Task: estimate the HSE06+D3 result for TaTe7S16 in R-3m.
Answer: volume 23.1 Å³ per atom

Task: estimate the DFT-HSE06 result for TlO(OH) in Pmn2_1.
Answer: calculated least direct gap 1.17 eV and calculated band gap with spin-orbit coupling 1.14 eV

Q: What does DFT-PBEsol give for the (100) LuRuB2 surface in Pnma?
A: The work function is 2.99 eV.

Task: estimate the r2SCAN+U result for CuCrF6 in R-3.
Answer: bulk modulus 57 GPa